AM05 gives a Ga$_{3}$Al$_{2}$PSb$_{4}$(11$\bar{2}$0) slab [R3m] (8.5 Å slab) a valence band maximum below the vacuum level of 4.64 eV.

HSE06 hybrid DFT predicts that a neutral vacancy on the lanthanum sublattice in La$_{2}$YSb$_{2}$ [P4/mbm] (30-atom supercell, elemental reference states) (remark: doubtful: it includes the strain energy of another functional's geometry) has a defect formation enthalpy ΔH$_{f}$ of 2.28 eV.

EAM (force field) predicts that an AgAl(0 0 1) slab [Fd$\bar{3}$m] (10.0 Å slab) has a surface formation energy of 1.01 J/m^2.

GGA-PBEsol predicts that a neutral vacancy on the selenium sublattice (site 3 of 3) in LaY$_{4}$Se$_{5}$ [R$\bar{3}$m] (30-atom supercell, elemental reference states) has a defect formation enthalpy ΔH$_{f}$ of 4.27 eV.

r2SCAN meta-GGA predicts that a fcc rhodium(0 0 1) slab (17.0 Å slab) has an average nearest-neighbor distance ⟨d$_{NN}$⟩ of 2.662 Å, a film thickness measured between the outermost atomic centers of 15.05 Å and a separation of the closest pair of atoms of 2.631 Å.

GGA-PBEsol predicts that a neutral Zn vacancy in WRu2Zn [Fm-3m] (32-atom cell, from the pure elements) has a defect formation enthalpy ΔH$_{f}$ of 2.14 eV.

vdW-DF2 gives indium-site mercury (6-fold site) in hexagonal zinc indium sulfide [P$\bar{3}$m1] (substitution level 1/12) (remark: doubtful: the moment doesn't fit the electron count, so bands are partly filled on this k-mesh) a total spin magnetic moment of the cell of 0.557 Bohr magnetons and a maximum atom-resolved spin moment of 0.065 Bohr magnetons.

BEEF-vdW gives neutral germanium on the bismuth site in GeBi$_{2}$Se$_{4}$ [R$\bar{3}$m] ((0001) biaxial strain ε = +0.8% (indexed on the ordered crystal's axes), 28 atoms per cell) an electronic density of states near the Fermi level (within about 0.4 eV) of 0.421 states/eV per atom.

r2SCAN meta-GGA gives a W$_{3}$Mo$_{2}$Ge$_{2}$Si$_{8}$(1 1 0) slab [C2/m] (7.8 Å slab) an electronic density of states near the Fermi level (within about 0.2 eV) of 0.415 states/eV per atom.

HSE06 hybrid DFT gives Cm-site yttrium in CmO$_{2}$ [Fm$\bar{3}$m] (substitution level 1/8) a total spin magnetic moment of the cell of 41 Bohr magnetons and a maximum atom-resolved spin moment of 5.759 Bohr magnetons.

HSE03 predicts that MgCd$_{4}$O$_{5}$ [I$\bar{4}$] has a calculated smallest direct gap of 1.414 eV.

HSE06 hybrid DFT gives a Zr$_{2}$Ta$_{3}$Si$_{4}$(0 1 0) slab [P2$_{1}$/c] (13.6 Å slab) an electronic density of states near the Fermi level (within about 0.2 eV) of 0.334 states/eV per atom.

AM05 gives a neutral vacancy on the hydrogen sublattice (4-fold site) in BaCa$_{2}$Ti$_{2}$H$_{14}$ [I4/mmm] (38-atom host supercell) a calculated width of the largest electronic gap close to E$_{F}$ of 1.728 eV and a calculated energy separation between the highest filled and lowest empty states of 0.000 eV.

DFT-LDA gives a NbPd$_{2}$(1 1 0) slab [I4/mmm] (11.8 Å slab) an electronic density of states near the Fermi level (within about 0.2 eV) of 0.788 states/eV per atom.

TPSS gives Rb3K2LiBi2 [R-3m] (remark: doubtful: the gap is so narrow that the bands may be inverted) an average electron effective mass of 0.09 m_e.

GGA-PBEsol predicts that a TiTaW(11$\bar{2}$0) slab [P3m1] (4.5 Å slab) has a surface formation energy of 2.64 J/m^2.

r2SCAN+D3(BJ) gives a free-standing 2D crystal of AgSCO$_{3}$F$_{3}$ [R$\bar{3}$] (1 monolayer) a hole effective mass (harmonic mean over directions) of 1.735 m_e.

GGA-PBEsol gives Ti3CrC4 [R-3m] an a of 2.986 Å and a unit-cell parameter c of 29.24 Å.

GGA-PBEsol predicts that FeCo4Ni2 [Cm] has an a of 4.243 Å, a b of 2.451 Å, a unit-cell parameter c of 14.18 Å, a mass per unit volume of 9.260 g/cm^3, an average nearest-neighbor distance ⟨d$_{NN}$⟩ of 2.444 Å and a mean interatomic distance between iron and its 12 nearest neighbouring atoms of 2.469 Å.

PET-MAD-S 1.6 (machine-learned potential) gives KCd$_{2}$Zn$_{2}$As$_{3}$ [R$\bar{3}$m] a C44 of 15.01 GPa, a polycrystalline Poisson's ratio ν (Hill average) of 0.278, a longitudinal sound speed in the polycrystalline material of 3.729 km s⁻¹, a speed of sound (shear waves, polycrystal) of 2.068 km s⁻¹ and a Θ$_{D}$ (elastic) of 236.2 K.

CAM-B3LYP predicts that KHClI [Pm] has a calculated width of the largest electronic gap close to E$_{F}$ of 7.459 eV and a calculated energy separation between the highest filled and lowest empty states of 7.459 eV.

r2SCAN meta-GGA gives CsKTe3 [Cmc21] an E$_{f}$ of -0.88 eV atom⁻¹.

GGA-PBEsol gives the (100) surface of MgRuGa [Amm2] (10.5 Å film) an electronic density of states near the Fermi level (within about 0.2 eV) of 0.585 states/eV per atom.

HSE06 hybrid DFT gives a Ca$_{2}$Sc$_{2}$Sb$_{2}$P(1 0 0) slab [I4/mmm] (7.2 Å slab) a work function of 3.27 eV.

HSE06 hybrid DFT predicts that SrZnOTe [P2$_{1}$] has an a of 4.265 Å, a b of 6.420 Å and a unit-cell parameter c of 7.291 Å.

GGA-PBEsol gives a neutral Ni-on-Te antisite in Ni5InTe [P4/mmm] (28-atom cell, from the pure elements) a defect formation enthalpy ΔH$_{f}$ of 2.05 eV.

GGA-PBEsol predicts that the (10-11) surface of Pt2PdSi4 [R-3m] (9.9 Å film) has a work function of 4.88 eV.

vdW-DF-cx predicts that a ScHfIrCu(1 1 0) slab [F$\bar{4}$3m] (4.5 Å slab) has a work function of 3.09 eV.

DFT-LDA gives a Ti$_{3}$Ir$_{2}$Ge$_{3}$(10$\bar{1}$0) slab [P$\bar{6}$2m] (12.2 Å slab) (remark: doubtful: it includes the strain energy of another functional's geometry) a surface formation energy of 2.33 J/m^2.

r2SCAN meta-GGA predicts that Mg5Rh4Pd [P4/mmm] has a calculated bandgap energy of 0.00 eV.

PBEsol+D3 predicts that a neutral Se vacancy (site 2 of 4) in Se [P212121] (32-atom cell, from the pure elements) (remark: doubtful: it includes the strain energy of another functional's geometry) has a defect formation enthalpy ΔH$_{f}$ of 0.48 eV.

HSE06 hybrid DFT gives a CdHg$_{2}$Te$_{3}$(1 0 0) slab [I$\bar{4}$m2] (4.6 Å slab) a calculated bandgap energy of 2.08 eV.